Simulation summary

DFT (LDA) predicts that Ti2Pb3C3Sn2 (space group R3m) has an E_form of 1.03 eV/atom.
DFT (r2SCAN) predicts that MnO6PbTi2 (space group R3) (remark: doubtful: it includes the strain energy of another functional's geometry) has an E_form of -2.66 eV/atom.
PET-OMat-S (machine-learned potential) gives Au3Co3Sn2 (space group Pmm2) an E_form of 0.17 eV/atom.
PET-MAD-S 1.6 (machine-learned potential) gives C2GeSn3 (space group P3m1) an E_form of 0.70 eV/atom.
RPBE predicts that HfNbV2O8 (space group P2) has an E_form of -2.57 eV/atom.
AM05 predicts that Sn2RuTaO6 (space group Pmm2) has an E_form of -1.61 eV/atom.
DFT (PBE) predicts that Y2Cr12Sb7 (space group P3) has an E_form of 0.08 eV/atom.
DFT (PBE) predicts that BiHf2NaO6 (space group I-42m) (remark: doubtful: it includes the strain energy of another functional's geometry) has an E_form of -2.64 eV/atom.
DFT (LDA) gives C5Hf6N (space group C2/m) an E_form of -1.23 eV/atom.
DFT (PBE) predicts that In3O6Sc (space group R3) has an E_form of -2.04 eV/atom.
DFT (PBE) gives NbSiC2 (space group P3m1) an E_form of 0.11 eV/atom.
DFT (PBEsol) predicts that Bi4LaMg4Na (space group P2/m) has an E_form of -0.48 eV/atom.
MACE-MPA-0 (machine-learned potential) gives IrNiSi4 (space group R-3m) an E_form of -0.42 eV/atom.
DFT (PBEsol) gives O6Si2Sn (space group C2) an E_form of -2.34 eV/atom.
SCAN predicts that TlCl (thallium chloride) (space group Pm-3m) has an E_form of -1.12 eV/atom. Experimentally, it has a formation enthalpy of -48.62 kcal/mol.
DFT (PBE) gives HfZrN2 (space group C2/m) (remark: doubtful: it includes the strain energy of another functional's geometry) an E_form of -1.84 eV/atom.
DFT (PBEsol) gives Sr2BiNbO6 (space group Pmm2) an E_form of -2.46 eV/atom.
RPBE predicts that CoCu2Pt (space group P4mm) (remark: doubtful: it includes the strain energy of another functional's geometry) has an E_form of 0.04 eV/atom.
DFT (PBE) predicts that Mg3SSe5Zn3 (space group P3m1) (remark: doubtful: it includes the strain energy of another functional's geometry) has an E_form of -0.97 eV/atom.
MACE-MPA-0 (machine-learned potential) gives LiAlO2 (lithium aluminate) (space group R-3m) an E_form of -2.62 eV/atom. Experimentally, LiAlO2 (phase not stated) has a formation enthalpy of -1190 kJ/mol (298 K).
DFT (PBE) gives GeHfMg4O8 (space group P3m1) an E_form of -2.57 eV/atom.
PBE+D3(BJ) gives MgZrO3 (magnesium zirconate) (space group P4mm) an E_form of -2.81 eV/atom.
DFT (r2SCAN) gives NbVWSe8 (space group Cm) (remark: doubtful: it includes the strain energy of another functional's geometry) an E_form of -0.30 eV/atom.
DFT (r2SCAN) gives Cd4S3Se (space group C2/m) an E_form of -0.69 eV/atom.